Calculated properties

* K2UPuTe4 [P2/m]: r2SCAN+rVV10 E_form -1.4 eV atom⁻¹
* SrLa2Ir [R3m]: r²SCAN E_form -0.5 eV atom⁻¹
* Cu1 La2 Sc1 Se5 [Cmc21]: r²SCAN E_form -1.9 eV atom⁻¹
* Fe1 Ni3 O16 P4 [Pm]: r2SCAN+U E_form -1.9 eV atom⁻¹